Simulation summary

Calculations on Hf2ZrNi2Pd2P4 (space group Pm) with r2SCAN yield a states at the Fermi level of 0.17 per eV per atom.

With r2SCAN+rVV10, we obtain for EuRe2O8 (space group P-3m1) a calculated least direct gap of 0.12 eV and a calculated band gap with spin-orbit coupling of 0.00 eV.

Calculations on Pt12Ga3Sn (space group P4/mmm) with r2SCAN yield an elastic constant (C11) of 327 GPa, an elastic constant (C12) of 192 GPa, an elastic constant (C13) of 188 GPa, an elastic constant (C33) of 329 GPa, an elastic constant (C44) of 93.7 GPa and an elastic constant (C66) of 96.3 GPa.

With r2SCAN shifted to the HSE06 gap, we obtain for NASICON-type NaTi2(PO4)3 a refractive index at long wavelengths of 1.81, an electronic permittivity of 3.26, a refractive index at 589 nm of 1.85, a birefringence at long wavelengths of 0.006, a birefringence at 589 nm of 0.005 and a Abbe number of 23.

With r2SCAN+U, we obtain for SrCrTi(PO4)3 (space group R3c) a shear modulus of 58.5 GPa, a Young's modulus of 153 GPa, a Poisson ratio of 0.31, a density of 3.35 g/cm³, a hydrostatic bulk modulus of 135 GPa and a universal anisotropy index of 0.36.

Calculations on SrLaIr4 (space group F-43m) with r2SCAN yield an absorption of a small sphere in water (400 to 700 nm) of 15 μm²/μm³ and an absorption of a small sphere in water (700 to 1350 nm) of 2.4 μm²/μm³.

Calculations on Li7VAs4 (space group C2/c) with r2SCAN yield an electrons per atom (filled shells, V 3d) of 3.8, a band centre from the valence band top (filled shells, V 3d) of -1.71 eV, an electrons per atom (filled shells, As 4s) of 1.7, a band centre from the valence band top (filled shells, As 4s) of -9.76 eV, an electrons per atom (filled shells, As 4p) of 4.5 and a band centre from the valence band top (filled shells, As 4p) of -1.61 eV.

With r2SCAN, we obtain for La3Mg3Co2 (space group C2/m) a field gradient Vzz (Co) of 5.94 ×10²¹ V/m², a field gradient's asymmetry (Co) of 0.47, a quadrupole coupling size (Co) of 60.3 MHz and a highest NQR line (Co) of 12.6 MHz.

With r2SCAN, we obtain for La2Ir4GaSi3 (space group P-4m2) a reflectance (450 nm) of 44 %, a reflectance (550 nm) of 48 %, a reflectance (633 nm) of 51 % and a reflectance (650 nm) of 53 %.

With r2SCAN, we obtain for Sc8NiZn2 (space group C2/m) an energy of formation of -0.2 eV/atom.

Calculations on La3MnInS7 (space group P6_3) with r2SCAN yield a shear modulus of 28.0 GPa, a Young's modulus of 71.5 GPa, a Poisson ratio of 0.28, a density of 4.69 g/cm³, a hydrostatic bulk modulus of 53.0 GPa and a universal anisotropy index of 0.47.

Calculations on Fe3V(PO4)6 (space group R3) with HSE06 yield a calculated gap of one spin of 3.09 eV.

With r2SCAN+rVV10 shifted to the HSE06 gap, we obtain for Rb2LiSrBr5 (space group Cmc2_1) a refractive index at 589 nm (along a) of 1.72, a refractive index at 589 nm (along b) of 1.72 and a refractive index at 589 nm (along c) of 1.71.

Calculations on YRh12B6 (space group R-3m) with r2SCAN yield an interband ε2 (3 eV) of 14 and an interband ε2 (5 eV) of 9.0.

With r2SCAN, we obtain for NbFeAl (space group Amm2) an electrons per atom (filled shells, Nb 4d) of 4.3, a band centre from the Fermi level (filled shells, Nb 4d) of -1.98 eV, an electrons per atom (filled shells, Fe 3d) of 6.7, a band centre from the Fermi level (filled shells, Fe 3d) of -2.57 eV, an electrons per atom (filled shells, Al 3p) of 2.4 and a band centre from the Fermi level (filled shells, Al 3p) of -3.38 eV.

With r2SCAN, we obtain for CaPdGe2 (space group Cmcm) an elastic constant (C44) of 43.2 GPa, an elastic constant (C55) of 32.6 GPa and an elastic constant (C66) of 18.0 GPa.